DFT results

## Hf2Ni4ZnIn [P-3m1], (10-10) surface, 7.2 Å film
r2SCAN results
work function: 4.00 eV

## trigonal HfZr2Ru9C3 [P-3m1, no. 164]
PBEsol results
electronic density of states near the Fermi level (within about 0.4 eV): 0.331 states/eV per atom
alloy formation enthalpy from the Pm-3m parent compounds HfRu3C and ZrRu3C: 0.095 meV per atom

## In2B2PAs3 [Cm]
r²SCAN+D3(BJ)-ATM results
V/N: 19.5 Å3/atom

## MgLa2Zn4Si3 [P-4m2], Ni substituting for Zn (site 3 of 3), 12.5% Ni
r²SCAN+SOC results
remark: doubtful
electronic density of states near the Fermi level (within about 0.4 eV): 0.239 states/eV per atom

## Hf2IrPd [Cmcm], (010) surface, 9.6 Å film
N12 results
remark: doubtful: it includes the strain energy of another functional's geometry
surface energy: 2.08 J m⁻²

## CdHgTe2 [P3m1], Sb substituting for Hg, 1 in 9
LDA results
computed maximum gap around the Fermi energy: 0.403 eV
computed HOMO-LUMO energy gap ΔEHL: 0.000 eV

## LaIrAl [P-62m], (10-10) surface, 12.2 Å film
r2SCAN results
work function: 2.43 eV

## CsInBr2 [C2/c]
r2SCAN results
remark: doubtful: it includes the strain energy of another functional's geometry
ΔEf: -1.47 eV atom⁻¹